HSE06 predicts that the (001) surface plane of tetragonal lanthanum tantalum oxide LaTaO4 in I41/a (8.6 Å thick film) has an ionization potential of 7.83 eV.

r2SCAN predicts that a neutral Se vacancy defect (Vac_Se) (site 1 of 2) in orthorhombic ordered ScSe0.75S0.25 in Cmmm (32-atom host supercell) has a mean outward shift of the defect site's first shell of neighbours of 0.013 Å and a largest shift of a host atom of 0.042 Å.

r²SCAN+D3(BJ) gives monoclinic CuSbSeTe in C2/m (remark: doubtful) a hole mass (harmonic mean over directions) of 0.464 m_e.

r2SCAN predicts that cubic Li-Mo-Os-Al compound LiMoOsAl in F-43m has a lattice constant a of 6.039 Å.

LDA gives the (001) surface plane of triclinic LuMoO4Cl in P-1 (13.0 Å thick film) an ionization potential of 8.18 eV.

r2SCAN gives a neutral F vacancy defect (Va_F) (next to 1 V) in tetragonal rubidium vanadium fluoride Rb2VF4 in I4/mmm (28-atom host supercell) a mean outward shift of the defect site's first shell of neighbours of -0.090 Å and a largest shift of a host atom of 0.090 Å.

PET-OMat-S (machine-learned potential) gives the (010) surface plane of orthorhombic Fe-Rh-Pt compound Fe2Rh2Pt5 in Fmmm (11.4 Å thick film) a surface energy of 1.96 J/m2.

PBEsol gives monoclinic HfZrTiNi4AsP3 in Pm (remark: doubtful: the average over energy may be far from the value at the Fermi level itself, and can even change the other way) a density of states within about 0.4 eV of the Fermi level of 0.378 states/eV per atom.